Simulation summary

- ZB InP, nearest-neighbor V_In–H_i pair, in its lowest form at each charge: DFT (r2SCAN) P_min (q = -2, EF at VBM), lowest principal value of the elastic dipole tensor Pij (P > 0 for expansion) -7.4 eV, middle of the three eigenvalues of the elastic dipole P, charge state q = -2, Fermi level pinned at the VBM, P > 0 for expansion -5.3 eV, maximum eigenvalue of the elastic dipole tensor Pij for q = -2 and EF = E_VBM (positive = expansive) -5.3 eV